Simulation summary

formula & system & method & remark & result \\
\hline
OH-terminated amorphous TiO$_2$ (4.1 OH nm⁻²) & reaction MoCl5 → MoCl4* + Cl* at a full inhibitor layer of butylphosphonic acid (bound by BuPO3H2 + OH* → PC4H10O3* + H2O; 3.4 per nm²), 1.46 nm² cell & optB88-vdW//r²SCAN+rVV10 & not checked against measurements; a higher saddle may lie on the way; an unconfirmed saddle; one patch of a glass that a learned potential made & E$_{TS}$ relative to the separated reactants 0.50 eV; activation energy E$_a$ referenced to the adsorbed state 1.47 eV; shift of the transition-state energy by the inhibitor, inhibited less uninhibited surface, each at its best site 1.80 eV \\
a free-standing (110) film of 6 cation layers cut from tetragonal (P42/nmc) Hf0.5Zr0.5O2 & indexed on a 3.6 × 3.6 × 5.2 Å cell, Hf and Zr in alternate planes, with 2 × (O replaced by 2 F) on each face per 26 Å² cell & r²SCAN+rVV10 & not checked against measurements; it may have no barrier to the lower form; only metastable & average bond length d$_{avg}$ of surface F coordinated to 2 metal atoms 2.11 Å; average net atomic charge (Bader) of surface fluorine with 2 cation neighbors -0.74 e; average bond length d$_{avg}$ of surface O coordinated to 3 metal atoms 2.10 Å; average net atomic charge (Bader) of surface oxygen with 3 cation neighbors -1.32 e \\
an isolated pair of neutral Li and C atoms & lowest electronic state found, classical scattering by the repulsive part of the potential, C striking Li at rest, by laboratory energy & scalar-relativistic r²SCAN & not checked against measurements & nuclear stopping cross-section S$_n$(E) at E = 273 eV 94.5 eV Å²; nuclear stopping cross-section S$_n$(E) at E = 819 eV 122 eV Å²; nuclear stopping cross-section S$_n$(E) at E = 2731 eV 128 eV Å²; nuclear stopping cross-section S$_n$(E) at E = 8192 eV 98.5 eV Å² \\
OH-terminated α-cristobalite SiO$_2$(101) with 4.9 single Si-OH groups per nm² & loss peak (mostly the O-H stretch of OH bonded to Hf; the higher in wavenumber of 2 such) in the infrared difference spectrum (after less before, reacting groups only, field normal to the surface, 20 cm-1 line width) of the step Hf-O-H* + ZrCl4 → Hf-O-ZrCl3* + HCl (earlier: HfCl4 binds at O-H and loses Cl as HCl, then H2O replaces the grafted group's Cl with OH, releasing HCl (three times)), 1.6 nm² cell & r²SCAN+rVV10 & not checked against measurements; the product may have lower forms & infrared (IR) absorption intensity lost per simulation cell, as for one line of the same height 100 km/mol \\